Calculated properties

Task: estimate the r²SCAN with HSE06 band edges result for a Pb atom occupying a Bi lattice site in Bi₂(SeO₃)₃ (P2₁/c) (Wyckoff 4e, x = 0.33, y = 0.13, z = 0.69).
Answer: no. of unpaired e⁻ (charge +1) 0.00, no. of unpaired e⁻ (charge 0) 1 and no. of unpaired e⁻ (charge -1) 0.00

Task: estimate the r²SCAN with HSE06 band edges result for K vacancy in α-KHF2 (I4/mcm) (remark: further charges may be stable).
Answer: no. of unpaired e⁻ (charge 0) 1 and no. of unpaired e⁻ (charge -1) 0.00

Q: What does r²SCAN with HSE06 band edges give for antisite Ta on the La sublattice in monoclinic LaTaO₄ (P2₁/c) (remark: further charges may be stable)?
A: The no. of unpaired e⁻ (charge +2) is 0.00 and the no. of unpaired e⁻ (charge +1) is 1.

Q: What does r²SCAN with HSE06 band edges give for N on O's site in Ba3P6O6N8 (P-3)?
A: The no. of unpaired e⁻ (charge +1) is 2, the no. of unpaired e⁻ (charge 0) is 1 and the no. of unpaired e⁻ (charge -1) is 0.00.

Q: What does r²SCAN with HSE06 band edges give for a Mo atom occupying a vanadium lattice site in InVO₄-V (remark: further charges may be stable)?
A: The no. of unpaired e⁻ (charge +1) is 0.00 and the no. of unpaired e⁻ (charge 0) is 1.

Task: estimate the r²SCAN+rVV10 with HSE06 band edges result for Si vacancy in Cu2CdSiTe2Se2 (Fmm2).
Answer: no. of unpaired e⁻ (charge -1) 1 and no. of unpaired e⁻ (charge -2) 0.00

Q: What does r²SCAN with HSE06 band edges give for a Zr atom occupying a Lu lattice site in orthorhombic Lu₂Mo₃O₁₂ (remark: further charges may be stable)?
A: The no. of unpaired e⁻ (charge +1) is 0.00 and the no. of unpaired e⁻ (charge 0) is 1.

Task: estimate the r²SCAN+rVV10 with HSE06 band edges result for Mn on Ge's site in Sc2GeTe4 (C2/m) (remark: Its formation energy is below zero at every Fermi level, so either the crystal takes up this defect in bulk, or a competing phase that would limit it isn't listed).
Answer: no. of unpaired e⁻ (charge 0) 5